DFT results

crystal, case, theory, remark, "ΔE_rem (minimum over sites found, any ligands supplied by the surface) [eV]"
"initially bare Si(111), with adatoms and rest atoms (2×2), after adsorbing 10.4 H per nm²", "removal of one surface atom as SiH4(g), 1.53 nm² cell", rev-vdW-DF2//r2SCAN+rVV10, "not checked against measurements; a rebuilt layer, which a real surface needn't reach; an upper bound", 2.55
"initially bare Si0.5Ge0.5(100), with buckled dimers (p(2×2)), after adsorbing 8.2 Br per nm²", "removal of one surface atom as GeBr(g), surface unit cell of 1.23 nm²", r2SCAN+rVV10, "not checked against measurements; a rebuilt layer, which a real surface needn't reach; an upper bound; one random arrangement of the alloy", 3.54